When a Zn atom (bonded to 3 O; to 4 O without the defect; 2.65 Å from the defect) at an O vacancy holding two H (charge 0; as two H on metals; the missing O was bonded to 2 In and 1 Zn; nearest metals Zn at 2.0 Å, In at 2.1 Å, Zn at 2.9 Å, In at 3.1 Å and Zn at 3.4 Å) in non-crystalline In–Ga–Zn oxide with [In]:[Ga]:[Zn] = 2:1:2 is calculated with LAK on r²SCAN geometries (remark: such values missed their lab check; a learned potential made the glass; includes a lasting rearrangement of the glass), the QCC C_Q for Zn-67 is 46.8 MHz.